Computed values

Formula  System  Theory  Remark  Result
the gas-phase dissociative electron attachment e⁻ + BCl2(OH) → BCl(OH)⁻ (as loosely held pieces) + Cl  -  B2GP-PLYP-D3(BJ)//ωB97X-D3(BJ)  not checked against measurements  thermochemical threshold E<sub>th</sub>(0 K) 3.15 eV
low-density amorphous structure of InGaZnO<sub>4</sub> at 4.75 grams per cubic centimetre  O atom (bonded to 4 Zn; 3.71 Å from the defect) at an O vacancy holding two H (charge +2; as one H on metal and a hydroxyl; the missing O was bonded to 1 In and 3 Zn; nearest metals Zn at 1.9 Å, In at 1.9 Å, Zn at 2.0 Å, Zn at 3.1 Å and Zn at 3.2 Å)  LAK on r2SCAN geometries  such values missed their lab check; a learned potential made the glass  ¹⁷O C_Q -2.51 MHz